DFT results

| formula | system | functional | remark | result |
|---|---|---|---|---|
| reaction RuCp2* → Ru(cyclo[CCHCHCHCH])(Cp)* + H* on Ru(0001) | - | rev-vdW-DF2 | this method puts whole depositions too far uphill | reaction energy with each species adsorbed separately -2.46 eV |
| the reaction SiH2Br2* → SiHBr2* + H* on Mo(111) | - | rev-vdW-DF2 | not checked against measurements | reaction energy with each species adsorbed separately -2.28 eV |
| methylated amorphous SiO2 (a model of SiOCH), with 2.8 Si-CH3 and 1.4 OH per nm² | reaction O-H* + CoCp2 → O-Co(C5H5)* + CpH (CoCp2 = bis(cyclopentadienyl)cobalt), 1.45 nm² cell | rev-vdW-DF2//r²SCAN+rVV10 | not checked against measurements; one patch of a glass that a learned potential made; the slab may have a lower form | reaction energy from the separated reactants to the adsorbed products -0.28 eV; ΔE, separated reactants → separated products, annealed surface 1.20 eV |